DFT results

When the tin antimonide Sn4Sb (No. 12) is calculated with DFT-r2SCAN, the energy of formation is 0.11 eV per atom.
When the thallium bismuth telluride TlBi2Te3 (No. 164) is calculated with r²SCAN+rVV10, the density is 8.19 g/cm³, the energy above competing phases is 84 meV/atom, the cohesive energy is 2.72 eV/atom and the states at Fermi level is 0.50 per eV per atom.
We ran DFT-r2SCAN on the (11-20) surface of O9Si4Sr (No. 188) and found that its surface energy is 1.59 J/m².
We ran r²SCAN+U on Na8Cu4Ti3SnO16 (P-1) and found that its energy of formation is -2.04 eV per atom.